DFT results

| Compound | Symmetry | Method | Average C nearest-neighbor distance [angstrom] |
|---|---|---|---|
| Nb$_3$BC | #26 | r2SCAN meta-GGA | 1.787 |